First-principles data

crystal  symmetry  case  functional  result
WZnSrBaO6  F-43m  -  r2SCAN+rVV10  mean electron effective mass 1.68 electron masses
ThB2C  R-3m  (0001) surface  r2SCAN meta-GGA  work function 2.86 eV
SnAuNa  Imm2  -  r2SCAN meta-GGA  density 7.92 g/cm³; energy above competing phases 8 meV/atom; cohesive energy 2.96 eV/atom; states at Fermi level 0.26 per eV per atom
SnBaO2  Pmmn  -  r2SCAN+rVV10  net magnetic moment 0.00 μB per atom